ThCr2Si2-type LaNi2As2 by r²SCAN => density 7.78 g/cm³, cohesive energy 4.69 eV/atom, states at Fermi level 0.499 per eV per atom